{"formula": "SiO2(101) (α-cristobalite, 4.9 single silanols/nm²)", "case": "band of the symmetric Hf-Cl stretch of Cl bonded to Hf (one mode per cell) at the reacting site after the step Zn-O-H* + HfCl4 → Zn-O-HfCl3* + HCl (earlier: ZnMe2 binds at O-H and loses Me as CH4, then H2O replaces the grafted group's Me with OH, releasing CH4), 1.6 nm² cell", "xc": "rev-vdW-DF2", "remark": "the product may have lower forms", "mean bond length ⟨r⟩ of the stretching bonds [Å]": 2.345}